Calculated properties

AlN (P63mc) with O on 6.25% of the N sites (3.0×10²¹ cm⁻³), periodic array of neutral dopants, at the undoped r2SCAN lattice, no spin-orbit coupling by LAK on r²SCAN geometries (remark: not checked against measurements) => calculated band gap of the undoped host 5.365 eV
bulk ZnO (P63mc) in which lead occupies 2.78% of the zinc positions (impurity density 1.2×10²¹ cm⁻³), neutral dopants in a periodic supercell, undoped r2SCAN lattice parameters, without SOC by r2SCAN (remark: not checked against measurements) => calculated band gap of the undoped host 1.232 eV, calculated gap between the doped cell's filled and empty bands (at the sampled k-points) 1.171 eV
rhombohedral (R3m) InGaZnO4 in which 6.25% of the Zn is replaced by Tl ([Tl] = 7.7×10²⁰ cm⁻³), crystalline, Ga and Zn in distinct layers, ordered neutral dopants, lattice constants fixed at pristine r2SCAN values, SOC neglected by TASK on r²SCAN geometries (remark: not checked against measurements) => calculated band gap of the undoped host 2.672 eV